{"formula": "unsupported (101) nanosheet comprising 12 cationic layers of orthorhombic Pca21-Hf0.5Zr0.5O2", "case": "P along c, Hf and Zr ordered on alternate planes, 1×2 in-plane supercell, transfer of 1 O²⁻ per 74 Å² from the negative side to the positive side", "xc": "r2SCAN+rVV10", "remark": "not checked against measurements; the bare film is only metastable", "energy change from the bare film (per pair of charges put on the faces, negative if favorable) [eV]": -2.413, "change in ionisation energy from the bare film (from the bulk band edge, mean of both faces) [eV]": -0.08}